With HSEsol, we obtain for tetragonal Al3Rh2Mn (space group P4/mmm, tetragonal) an electronic density of states near the Fermi level (within about 0.2 eV) of 0.226 states/eV per atom, a spin polarization ratio near the Fermi energy of 17.15 % and a maximum site-projected spin moment of 3.342 μ_B.
With DFT-LDA, we obtain for hafnium at the calcium position in orthorhombic Sn4Cu3MgCa2 (space group C222, orthorhombic) (on 1 of 6 sublattice sites) an electronic density of states near the Fermi level (within about 0.4 eV) of 0.344 states/eV per atom.